ordered Hf0.5Ti0.5O2 (Pc); DFT (PBEsol); shortest distance between two atoms: 1.833 Å
BiSb3Se2Te4 (Cm); DFT (PBE); shortest distance between two atoms: 2.715 Å
PtNiCu2 (C2/m); DFT (PBEsol); shortest distance between two atoms: 2.497 Å